First-principles data

Task: estimate the HSE06-D3(BJ)//r2SCAN+rVV10 result for the ligand transfer F* + SiCl(CH3)3 → Cl* + SiF(CH3)3, which hands Cl to a top Ga atom (originally bonded to 5 F) on GaF3(01-12) surface at its five-coordinated site (surface unit cell of 2.01 nm²) (remark: r2SCAN+rVV10 missed its lab check on barriers; a lower path may exist).
Answer: Ea from the adsorbed state 0.62 eV, relative energy of the transition state, with the separated reactants as zero -0.52 eV and Ea,rev (from the adsorbed products) 0.86 eV

Q: What does HSE06-D3(BJ)//r2SCAN+rVV10 give for the reaction CH3* → CH2* + H* (decomposition of an adsorbed fragment; the group's H moves to a surface Ge atom that is three or more bonds from its site) at the two atoms of one dimer (Ge-CH3 and Ge-H) on clean Ge(001)-(2×1) apart from the reaction site (surface cell area 2.56 nm²) (remark: r2SCAN+rVV10 missed its lab check on barriers; a lower path may exist; may be too high, as neighbouring dimers tilt alike at a saddle)?
A: The activation energy Ea is 3.17 eV.

Task: estimate the rev-vdW-DF2//r2SCAN+rVV10 result for the etch step *InCl2 + Cl2(g) → *InCl2-Cl + Cl (on 1 P), where Cl is shared with In (Cl2 splitting its Cl-Cl bond; once the site has reacted with 2 Cl2) on InP (110) surface, no adsorbates (surface unit cell of 1.47 nm²) (remark: not checked against measurements; a barrierless path may exist; a higher saddle may lie on the way; a lower path may exist; the reference surface relaxed to a lower form; the saddle covers only a later part of the step).
Answer: transition-state energy relative to the initial state of the path 0.81 eV and relative energy of the transition state, with the separated reactants as zero -2.41 eV

Task: estimate the r2SCAN+rVV10 result for the reaction H2O(g) → OH* + H* (dissociative adsorption; OH goes to the Ga atom and H to the As atom) at two bonded surface atoms (bare Ga and bare As) on GaAs(110) clean surface (surface cell area 1.35 nm²) (remark: this method missed its lab check on barriers).
Answer: Ea from the adsorbed state 1.53 eV, ΔE‡ measured from the infinitely separated reactants 0.56 eV and activation energy of the reverse reaction 0.62 eV

Q: What does ωB97M-V//r2SCAN+rVV10 give for the reaction O-Sb(OEt)2* + H2O + H2O → O-Sb(OH)(OEt)* + EtOH + H2O (co-reactant's ligand exchange; following O-H* + Sb(OEt)3 → O-Sb(OEt)2* + EtOH; the grafted Sb is bonded to one O of the surface) on α-cristobalite SiO2(101) with 4.9 single silanols per nm² (1.63 nm² cell) (remark: r2SCAN+rVV10 missed its lab check on barriers)?
A: The Ea from the adsorbed state is 0.95 eV, the ΔE‡ measured from the infinitely separated reactants is -0.29 eV, the activation energy of the reverse reaction starting from the adsorbed products is 0.23 eV and the max(Ej − Ei) over all states i and later states j of the reaction path, including the desorbed state is 1.51 eV.

Q: What does rev-vdW-DF2//r2SCAN+rVV10 give for the reaction SiH4 → SiH3* + H* (dissociative adsorption) on clean (0001) surface of Re (surface cell area 1.05 nm²) (remark: r2SCAN+rVV10 missed its lab check on barriers)?
A: The Ea from the adsorbed state is 0.05 eV, the ΔE‡ measured from the infinitely separated reactants is -2.54 eV and the activation energy of the reverse reaction is 0.28 eV.

Task: estimate the r2SCAN+rVV10 result for the etch step *InCl2 + Cl2(g) → *InCl2-Cl + Cl (on 1 As) (Cl2 splitting its Cl-Cl bond; once the site has reacted with 2 Cl2) on InAs (110) surface, no adsorbates (surface unit cell of 1.57 nm²) (remark: not checked against measurements; a higher saddle may lie on the way; a lower path may exist; the saddle covers only a later part of the step; the saddle may be that of another motion).
Answer: Ea from the adsorbed state 0.42 eV and relative energy of the transition state, with the separated reactants as zero -0.22 eV

Q: What does RPBE//r2SCAN+rVV10 give for the reaction O-H* + O-InMe(dmp)* → (O)2In(dmp)* + CH4 (later ligand exchange; following O-H* + InMe2(dmp) → O-InMe(dmp)* + CH4; the grafted In is bonded to one O and one OH of the surface; dmp = 3-dimethylaminopropyl) on bixbyite In2O3(111) with a bridging hydroxyl coverage of 3.4 OH/nm² (surface cell area 1.78 nm²) (remark: r2SCAN+rVV10 missed its lab check on barriers; a lower path may exist; may be largely strain)?
A: The forward activation energy, maximum minimum-to-transition-state rise is 1.52 eV and the reverse barrier from an intermediate is 1.09 eV.